Computed values

## Al3GaO6 in R-3, R-3 order with 29% unlike pairs
PET-MAD-S 1.6 (machine-learned potential) results
energy relative to the R3 order: -0.909 meV/atom